Calculated properties

At the HSE06 level, an O atom (bonded to 1 H at 0.98 Å and 1 Si at 1.60 Å with an angle of 122°; 3.2 Å from the defect's centre; 3.9 Å into the amorphous SiO2 from the interface) at a Si dangling bond (backed by three O) with added NH2 (charge 0; 2.7 Å into the amorphous SiO2 from the interface) in a stack of SiO2 on (001)-oriented Si (remark: one small model of the interface) shows a ground-state O partial charge from intrinsic atomic orbitals of -0.86 e.